Calculated properties

Compound	Space group	System	Method	Surface energy [J/m2]
BaGaPd2	R-3m, no. 166	(11-20) slab, 6.6 Å film	PBEsol	0.9